| Formula | Symmetry | Method | Heat of formation [eV atom⁻¹] |
|---|---|---|---|
| Lu6CoO12 | R-3 | PBEsol | -2.9 |